RPBE on r²SCAN geometries predicts that vacancy-mediated lithium diffusion in cubic niobium(IV) carbide (NbC) in Fm-3m, cubic (occupying the Nb lattice site, associated with a missing Nb atom) (remark: not checked against measurements; the ideal crystal is unstable in this method; may not be converged with the cell's size) has an E_b(solute–vacancy), with E_b > 0 for attraction of -0.25 eV. optB86b-vdW on r²SCAN geometries gives Bi migration by the vacancy mechanism in TaN in P-6m2 (on N's site, paired with a vacancy of N) (remark: not checked against measurements; a structure wasn't relaxed in its final electronic state) an E_b(solute–vacancy), with E_b > 0 for attraction of 0.52 eV. r2SCAN gives vacancy-mediated magnesium diffusion in cubic rhodium aluminide (RhAl) in Pm-3m, cubic (occupying the Al lattice site, associated with a missing Al atom) (remark: not checked against measurements) an E_b(solute–vacancy), with E_b > 0 for attraction of -0.09 eV. optB86b-vdW on r²SCAN geometries predicts that vacancy-mediated silver diffusion in tetragonal Nb4N3 in I4/mmm, tetragonal (occupying the Nb lattice site, associated with a missing Nb atom) (remark: not checked against measurements) has an E_b(solute–vacancy), with E_b > 0 for attraction of 0.35 eV. RPBE on r²SCAN geometries gives Os migration by the vacancy mechanism in ZrSi2 in Cmcm (on Zr's site, paired with a vacancy of Zr, axes c < a < b) (remark: not checked against measurements) an E_b(solute–vacancy), with E_b > 0 for attraction of 0.14 eV. RPBE on r²SCAN geometries gives vacancy-mediated iron diffusion in cubic tantalum monocarbide (TaC) in Fm-3m, cubic (occupying the Ta lattice site, associated with a missing Ta atom) (remark: not checked against measurements) an E_b(solute–vacancy), with E_b > 0 for attraction of -0.09 eV. RPBE on r²SCAN geometries gives vacancy-mediated beryllium diffusion in cubic ruthenium aluminide (RuAl) in Pm-3m, cubic (occupying the Al lattice site, associated with a missing Al atom) (remark: not checked against measurements; the vacancy wasn't relaxed in its final electronic state; in the lowest pair an atom of Ru has filled the Al vacancy and left its own site empty) an E_b(solute–vacancy), with E_b > 0 for attraction of 0.06 eV. r2SCAN predicts that vacancy-mediated calcium diffusion in cubic ruthenium monosilicide (RuSi) in Pm-3m, cubic (occupying the Si lattice site, associated with a missing Si atom) (remark: not checked against measurements; may not be converged with the cell's size) has an E_b(solute–vacancy), with E_b > 0 for attraction of -0.29 eV. RPBE on r²SCAN geometries gives vacancy-mediated cadmium diffusion in hexagonal zirconium diboride (ZrB2) in P6/mmm, hexagonal (occupying the Zr lattice site, associated with a missing Zr atom) (remark: not checked against measurements; may not be converged with the cell's size) an E_b(solute–vacancy), with E_b > 0 for attraction of -0.02 eV. optB86b-vdW on r²SCAN geometries gives vacancy-mediated antimony diffusion in hexagonal niobium mononitride (NbN) in P-6m2, hexagonal (occupying the Nb lattice site, associated with a missing Nb atom) (remark: not checked against measurements) an E_b(solute–vacancy), with E_b > 0 for attraction of 0.29 eV. RPBE on r²SCAN geometries predicts that vacancy-mediated tin diffusion in hexagonal molybdenum monocarbide (MoC) in P-6m2, hexagonal (occupying the Mo lattice site, associated with a missing Mo atom) (remark: not checked against measurements; the host rearranges differently round the pair and the lone vacancy) has an E_b(solute–vacancy), with E_b > 0 for attraction of 1.05 eV. PBEsol on r²SCAN geometries predicts that vacancy-mediated gallium diffusion in cubic hafnium mononitride (HfN) in Fm-3m, cubic (occupying the N lattice site, associated with a missing N atom) (remark: not checked against measurements) has an E_b(solute–vacancy), with E_b > 0 for attraction of 0.24 eV.